First-principles data

| Crystal | Theory | Remark | φBn [eV] | φBp [eV] |
|---|---|---|---|---|
| Mo3Si on ZnSe(001) | r²SCAN with HSE06 band edges | this method failed a lab check: a barrier's change between two contacts on one III–V crystal; this method failed a lab check: a barrier's change between two nitrides or other such compounds on Si or Ge | 1.37 | 0.92 |